First-principles data

Crystal; Symmetry; Theory; Bulk modulus K [GPa]; experiment
As2 Ce3 N2; No. 166; r²SCAN; 95; -
T2-MgAl₂C₂; No. 164; r²SCAN; 144; -
Ba2 H1 I1 O1; No. 156; r2SCAN+rVV10; 36; -
B1 lead sulfide; -; r²SCAN; 58; bulk modulus 58.6 GPa (galena, single crystal, 298 K, adiabatic)